DFT results

Within DFT-r2SCAN, AuPt₃Si₄Sr₂ (P4̄m2, tetragonal) is found to have a shear modulus of 48.8 GPa, a Young's modulus of 129 GPa, a Poisson ratio of 0.32, a density of 9.51 g/cm³, a hydrostatic bulk modulus of 122 GPa and a universal anisotropy index of 0.56.